Simulation summary

Q: What does transition-state theory on HSE06-D3(BJ)//r2SCAN+rVV10 give for the reaction [C5H7O2]* + WF6 → F* + [C5H7O2]WF5 at a full inhibitor layer of acetylacetone (enol) (bound by Hacac + NH2* → C5H7O2* + NH3; 3.4 per nm²) on amorphous Si3N4 with 4.3 NH2 and 4.3 NH per nm² (1.16 nm² cell, gas at 10 Pa) (remark: not checked against measurements; a higher saddle may lie on the way; an unconfirmed saddle; its edge-sharing tetrahedra may be unusually reactive; one patch of a glass that a learned potential made; the slab has a lower form; with estimated vibrations)?
A: The log k (base 10, k in s⁻¹) for the surface reaction from the adsorbed state at 400 °C is -12.8.

Task: estimate the transition-state theory on ωB97M-V//r2SCAN+rVV10 result for the reaction O-[C4H12NSi]* + HfCp(OMe)3 → O-Hf(C5H5)(OMe)2* + [C4H12NSi]OMe (HfCp(OMe)3 = (cyclopentadienyl)trimethoxohafnium) at a full inhibitor layer of bis(dimethylamino)dimethylsilane (bound by SiMe2(NMe2)2 + H* → SiC4H12N* + C2H7N; 2.1 per nm²), less one molecule per cell, on amorphous SiO2 surface bearing 4.1 OH groups per nm² (supercell area 1.45 nm², p_gas = 10 Pa) (remark: not checked against measurements; from a constrained structure, not a true saddle; one patch of a glass that a learned potential made; the reference layer relaxed to a lower form; the slab has a lower form; with estimated vibrations).
Answer: log k (base 10, k in s⁻¹) for the surface reaction from the adsorbed state at 250 °C -3.8

Q: What does transition-state theory on optB88-vdW//r2SCAN+rVV10 give for the reaction [C5H7O2]* + WCl5 → Cl* + [C5H7O2]WCl4* at a full inhibitor layer of acetylacetone (enol) (bound by Hacac + OH* → C5H7O2* + H2O; 3.6 per nm²), less one molecule per cell, on amorphous Al2O3 with 7.2 OH per nm² (1.11 nm² cell, gas at 10 Pa) (remark: not checked against measurements; a surface atom is drawn up, over an unknown barrier; from a constrained structure, not a true saddle; one patch of a glass that a learned potential made; the slab has a lower form; with estimated vibrations)?
A: The log k (base 10, k in s⁻¹) for the surface reaction from the adsorbed state at 400 °C is 10.0.

Task: estimate the transition-state theory on HSE06-D3(BJ)//r2SCAN+rVV10 result for the reaction [CH3S]* + Hf(NMe2)4 → NMe2* + [CH3S]Hf(NMe2)3 (Hf(NMe2)4 = tetrakis(dimethylamido)hafnium) at a full inhibitor layer of methanethiol (bound by MeSH + OH* → CH3S* + H2O; 3.3 per nm²), less one molecule per cell, on amorphous HfO2 with 6.7 OH per nm² (1.19 nm² cell, gas at 10 Pa) (remark: not checked against measurements; from a constrained structure, not a true saddle; one patch of a glass that a learned potential made; the products lie above the transition state; with estimated vibrations).
Answer: log k (base 10, k in s⁻¹) for the surface reaction from the adsorbed state at 250 °C 5.5